DFT results

[r²SCAN] LaAl3C3 (space group Pnma), (100) surface: surface energy = 1.47 J/m2
[DD-r²SCANH] Li2Mg2O3 (space group R-3m): theoretical band gap = 8.76 eV